First-principles data

Ge1 La2 Ni3 [No. 166] was studied in PET-OMat-S (machine-learned potential), where its bulk modulus B equals 88 GPa.
Fe1 Ni1 P1 [No. 189] (+1.8% shear strain between [11-20] and [0001]) was studied in vdW-DF-C09, where its density of states N(E) averaged over approximately EF ± 0.2 eV equals 0.710 states/eV per atom, its spin polarization around the Fermi energy equals -65.37 % and its highest spin moment of any atom equals 1.444 μ_B.
Within r²SCAN, In2PbI5Cl [P1] is found to have a bulk modulus B of 10 GPa.
Within rev-vdW-DF2, Y2Ge [R-3m] is found to have an atomic volume of 29.8 Å³/atom.
Within MACE-MPA-0 (machine-learned potential), Mo1 P2 [No. 36] (+4.5% shear strain between [001] and [010]) is found to have a strain energy of 11.40 meV/atom and a stress in shear of 5.675 GPa.
antiperovskite Sr3PbO [No. 221] (+1% biaxial strain in the (110) plane) was studied in r²SCAN, where its mass density equals 5.757 g cm⁻³, its average nearest-neighbour interatomic distance equals 2.805 Å, its minimum first-shell distance around Pb equals 3.639 Å, its largest Pb–ligand distance in the first coordination shell equals 3.691 Å and its lattice strain Δd/d0 of the (110) planes equals -0.392 %.
NiZnGa [P42/mmc] was studied in r²SCAN, where its atomic volume equals 14.7 Å³/atom.
Experiment gives Zr3Au (Pm-3n) a = 5.482 Å (A15). Within r²SCAN, A15 Zr3Au [No. 223] is found to have a mass density of 9.353 g cm⁻³, an average nearest-neighbour interatomic distance of 2.835 Å, a unit-cell edge length a of 5.508 Å and a mean distance d_avg of the 14 nearest atoms from the Zr site of 3.201 Å.
Within PET-OMAD-S (machine-learned potential), In1 V3 [No. 223] is found to have a lowest zone-center optical phonon frequency (negative if imaginary) of 63.32 1/cm.
Within r²SCAN+D3(BJ), ordered Cd0.75Zn0.25S0.25Te0.75 [No. 160] (+3% biaxial strain in the (11-20) plane) is found to have an atomic volume of 31.5 Å³/atom.
Cs1 Mg1 Sb1 [No. 129] was studied in GGA-PBEsol, where its atomic volume equals 35.1 Å³/atom.
Within HSE, Br6 Ca1 In2 Pb1 [No. 146] is found to have a calculated band gap of 3.80 eV.
Within GGA-PBEsol, CdSiO3 [Ibam] (on the lattice of ZnSiO3) (remark: without LO-TO splitting) is found to have a highest Γ-point phonon frequency of 1037 1/cm.
Br4 Ca1 Tl2 [No. 12] was studied in GGA-PBEsol, where its atomic volume equals 33.2 Å³/atom.
ordered WSe0.25Te1.75 [No. 8] was studied in r²SCAN, where its calculated direct band gap equals 0.984 eV.
Within MACE-MPA-0 (machine-learned potential), Ba2 Cu1 Ge6 Ni1 [No. 38] (on the lattice of Ba2CuAgGe6) (remark: without LO-TO splitting) is found to have a highest Γ-point phonon frequency of 171 1/cm.